According to r2SCAN+rVV10, the reaction iPrOH → C3H7O* + H* (by C-H scission, on the surface's metal atoms; iPrOH = isopropanol) on clean TiN(100) (1.16 nm² cell) has a transition-state Bader charge of the reacting Ti atom of 1.84 e, a transition-state Bader charge of the reacting C atom of -0.24 e and a transition-state Bader charge of the reacting H atom of -0.21 e.
According to r2SCAN+rVV10, the reaction C4H12NSi* + H2 → C4H13NSi + H* at a full inhibitor layer of bis(dimethylamino)dimethylsilane (bound by SiMe2(NMe2)2 + H* → SiC4H12N* + C2H7N; 2.0 per nm²) on a-TiO<sub>2</sub> (4.1 OH/nm²) (1.46 nm² cell) (remark: one patch of a glass that a learned potential made; the saddle covers only part of the step) has a transition-state Bader charge of the reacting Ti atom of 2.35 e, a transition-state Bader charge of the reacting O atom of -1.40 e, a transition-state Bader charge of the reacting Si atom of 3.00 e and a transition-state Bader charge of the reacting N atom of -1.39 e.